Formula, Case, Theory, Remark, Principal ⁴⁷Ti hyperfine value (smallest in size) [MHz], Principal ⁴⁷Ti hyperfine value (middle in size) [MHz], Principal ⁴⁷Ti hyperfine value (largest in size) [MHz], Core-polarization part of the isotropic ⁴⁷Ti hyperfine coupling [MHz]
magnesium oxide, "Ti atom occupying a Mg lattice site complexed with the H interstitial, charge -1, spin 1, about C3v symmetry, nucleus: Ti with 1 H at 1.69 Å and 6 O at 2.23 to 2.25 Å, part of the defect and with the most spin", HSE06, "transition-metal guests' couplings missed their lab check; much of the isotropic part may be the PAW potential's error; the orbital term is left out, and may be large", 35.5, 35.5, 48.0, 48.7